DFT results

an unsupported (001) nanosheet comprising 6 cationic layers of orthorhombic Pca21-ZrO$_{2}$ (polar axis along c, 1×2 cell, F⁻ adsorption on the positive face and F-for-O substitution on the negative face, 3 of each per 53 Å² cell) was studied in LDA on r²SCAN+rVV10 geometries (remark: not checked against measurements; includes the effect of the field from its faces' net charge; it may have no barrier to the lower form; rough, as the bare film leaves this phase; only metastable), where its energy change from the bare film (per pair of charges put on the faces, taking up HF and giving off H2O, negative if favorable) equals -2.541 eV.
Within one-shot HSE06 on r²SCAN+rVV10 orbitals and geometries, an unsupported (001) nanosheet comprising 6 cationic layers of orthorhombic Pca21-Hf$_{0.5}$Zr$_{0.5}$O$_{2}$ (polar along c, Hf and Zr ordered in alternate layers, positive face with 1 adsorbed H$_{2}$O minus 1 H⁺, negative face with 1 adsorbed H$_{2}$O plus 1 H⁺, all per 26 Å²) (remark: not checked against measurements; rough, as the bare film leaves this phase) is found to have an energy change from the bare film (per cell, taking up H2O, negative if favorable) of -2.017 eV.
Within one-shot HSE06 on r²SCAN+rVV10 orbitals and geometries, an unsupported (101) nanosheet comprising 8 cationic layers of orthorhombic Pca21-HfO$_{2}$ (polar axis c, 1 × (3 O replaced with 2 N) at each surface per 36 Å² cell, surfaces named by the polarization of the cut) (remark: not checked against measurements; the film left that phase as it relaxed, and what it became depends on the search; the bare film is only metastable) is found to have an energy change from the bare film (per 3 O replaced by 2 N, taking up NH3 and giving off H2O, negative if favorable) of 3.349 eV.